Simulation summary

Calculations on gaseous Mo(CO)5(SMe2) (name: pentacarbonyl(dimethyl sulfide)molybdenum) with ωB97X-D3(BJ) yield a Hirshfeld atomic charge of Mo of 0.15 e, a lowest Hirshfeld charge on any carbonyl ligand of -0.12 e, a highest net charge on an individual carbonyl ligand from Hirshfeld population analysis of -0.05 e and a Hirshfeld charge on the dimethyl sulphide ligand of 0.21 e. Calculations on gaseous Mo(vtms)(CO)5 (name: pentacarbonyl(vinyltrimethylsilane)molybdenum) with ωB97X-D3(BJ) yield a Hirshfeld atomic charge of Mo of 0.22 e, a Hirshfeld charge on the vinyltrimethylsilane ligand of 0.00 e, a lowest Hirshfeld charge on any carbonyl ligand of -0.08 e and a highest net charge on an individual carbonyl ligand from Hirshfeld population analysis of -0.04 e.